First-principles data

At the r2SCAN level, Hf5CuPb3(10-10) surface in P6_3/mcm shows a γ_surf of 1.25 J/m^2.
According to r2SCAN, SrIn2O4 in Pnma has an elongation of the equilibrium crystal shape of 1.06, a particle flatness (Wulff model) of 1.05, a Wulff area fraction of the main facet family of 37 %, a mean surface energy of the equilibrium morphology of 1.283 J/m^2, a nanoparticle formation energy (size 5 nm) of -2.107 eV per atom and a Wulff shape sphericity Ψ of 0.95.
At the r2SCAN level, Pr2Mo3O12 in C2/c shows a calculated density of 5.01 g/cm^3 and a decomposition energy ΔEd (compound minus competing phases) of -36 meV atom⁻¹. As measured, Pr2Mo3O12 (phase not stated) has a density of 4.84 g/cm³.
At the the study of a defect in DD-RSH-CAM (with r2SCAN's lattice and size correction) level, a Be substitutional on B (Be_B) in cristobalite-type BAsO4 in I-4 shows a donor level below the CBM (DD-RSH-CAM) of 7.92 eV, a defect acceptor ionization energy EA − EV from DD-RSH-CAM of 3.24 eV and a deepest defect level from the nearest band edge (DD-RSH-CAM) of 3.24 eV.